Simulation summary

* rutile GeO2 [P42/mnm], Cr on Ge's site, in its lowest form at each charge: DD-r²SCAN (remark: not checked against measurements) transition level above valence band (+1/0) 0.42 eV, pressure coefficient of the transition level's height above the valence band (+1/0) 3 meV/GPa, pressure coefficient of the transition level's depth below the conduction band (+1/0) 49 meV/GPa
* α-quartz silicon(IV) oxide [P3221, No. 154], complex formed by a tin substitutional on silicon and sodium at an interstitial site (Sn(Si)–Na(i)), charge +1, atom: Sn with 4 O at 1.91 to 1.94 Å, part of the defect: PBEsol ΔSCF on r²SCAN geometries (remark: such values missed their lab check, which had only other elements) core-level Sn 3d binding-energy shift (relative to Sn on Si's site at charge 0) 0.92 eV
* Rh(acac)(CO)2 on Rh(211) pre-covered with 7.9 O atoms per nm², 1.78 nm² cell, acac: acetylacetonate: rev-vdW-DF2 (remark: this method missed its lab check on clean surfaces; the surface itself rearranges; an adsorbed state may be short-lived; it binds differently on the clean surface) change in adsorption energy from the clean surface (positive if weaker) 2.56 eV
* scandium trialuminide (Al3Sc) [Pm-3m, No. 221], calcium diffusion via vacancies, substitutional on the Al site, paired with an Al vacancy, chemical potentials limited by the elemental phases or spontaneous vacancy formation, competing compounds neglected: PBEsol on r²SCAN geometries (remark: the same calculation in r2SCAN missed its lab check; diffusion in real samples may be far faster) activation energy of diffusion with equilibrium vacancies (Al-rich) 2.46 eV, activation energy of diffusion with equilibrium vacancies (Sc-rich) 1.83 eV